r2SCAN+SOC gives SnSi3Ge4 in No. 215 (remark: doubtful: it includes the strain energy of another functional's geometry) an energy of mixing from SiGe and SnGe in the F-43m structure of 41.63 meV/atom.